First-principles data

(101) face of α-cristobalite (SiO<sub>2</sub>) bearing 4.9 single silanols (≡Si–OH) per square nanometre, reaction OH* + AcOH → OAc* + H2O (surface group's replacement), 1.63 nm² supercell
functional: r²SCAN+rVV10
remark: not checked against measurements
activation barrier (from the adsorbed state): 1.19 eV
transition-state energy (relative to the separated reactants): 0.21 eV
reverse barrier (from the adsorbed products): 0.72 eV

H-Si(111) surface with each top Si atom singly terminated, etch step (*Si)GeH2(OH) + H(g) → *Si• + GeH3(OH)(g) (H• breaking the last Ge-Si back bond, from the Ge side), 1.15 nm² surface cell
functional: HSE06-D3(BJ)//r²SCAN+rVV10 with a ωB97M-V cluster correction
remark: r2SCAN+rVV10 missed its lab check on barriers; a lower path may exist; for an etchant aimed at that atom, though a free one may go elsewhere; semilocal DFT tends to lower or remove radicals' barriers
activation barrier (from the adsorbed state): 0.24 eV
transition-state energy (relative to the separated reactants): 0.26 eV
reverse barrier (from the adsorbed products): 1.30 eV
overall barrier (largest rise from any state to a later one, desorption included): 0.31 eV

adsorbate-free Ge(001)-(2×1), reaction GeH3CH3(g) → GeH2CH3* + H* (dissociative adsorption) at the two atoms of one dimer (bare Ge and bare Ge), 2.56 nm² surface cell
functional: r²SCAN+rVV10
remark: this method missed its lab check on barriers
activation barrier (from the adsorbed state): 0.64 eV
transition-state energy (relative to the separated reactants): 0.07 eV
reverse barrier: 1.83 eV
overall barrier (largest rise from any state to a later one): 0.64 eV

(0001) surface of β-Si<sub>3</sub>N<sub>4</sub> covered with NH<sub>2</sub> (6.0 nm⁻²) and NH (6.0 nm⁻²), reaction N-H* + Al(OMe)3 → N-Al(OMe)2* + MeOH (first ligand exchange), 1.50 nm² supercell
functional: HSE06-D3(BJ)//r²SCAN+rVV10
remark: r2SCAN+rVV10 missed its lab check on barriers; a higher saddle may lie on the way; a lower path may exist
activation barrier (from the adsorbed state): 1.56 eV
transition-state energy (relative to the separated reactants): -0.60 eV
reverse barrier (from the adsorbed products): 0.73 eV